Computed values

Si [No. 227], substitutional As on the Si site at the (111) intrinsic stacking fault, charge 0, with its carrier, as in a heavily doped crystal by PBEsol on rescaled r²SCAN geometries (VASP) (remark: not checked against measurements; may be wrong, to judge by measurements) => segregation energy (on the site nearest the fault plane, negative if bound) -0.039 eV
Co [P63/mmc], ferromagnetic by RPBE => lattice constant a 2.516 Å, lattice constant c 4.067 Å
a-In–Ga–Zn–O with cation ratio In:Ga:Zn = 1:3:6, O atom (neighbours Ga at 1.85 Å (which has 4 O), Zn at 1.89 Å (3 O), Zn at 1.99 Å (4 O); 3.27 Å from the defect) at an O vacancy (charge +1; the missing O was bonded to 4 Zn; nearest metals Zn at 1.9 Å, Zn at 2.0 Å, Zn at 2.8 Å, Zn at 2.9 Å and Zn at 3.2 Å) by HSE06 on r²SCAN geometries (remark: a learned potential made the glass; this form is never the stable one in HSE06) => net s spin on the atom (in its PAW sphere) 0.004 electrons, net p spin on the atom (in its PAW sphere) 0.028 electrons
single gas-phase pair of neutral Si and Sb atoms, lowest electronic state found, spin-unrestricted by scalar-relativistic r²SCAN => expectation value of S² (0.7 Å apart) 0.75, expectation value of S² (0.8 Å apart) 0.75, expectation value of S² (0.9 Å apart) 0.75, expectation value of S² (1 Å apart) 0.75, expectation value of S² (1.1 Å apart) 0.76, expectation value of S² (1.2 Å apart) 0.76